Simulation summary

With r2SCAN, we obtain for an interstitial nitrogen atom in LaY2Co [Pnma, no. 62] a N-induced change in net cell magnetic moment (one atom added) of -0.34 μ_B.
Calculations on an interstitial nitrogen atom in Sc5PdGe2 [Cmcm, no. 63] with revTPSS yield a N-induced change in net cell magnetic moment (one atom added) of 0.00 μ_B.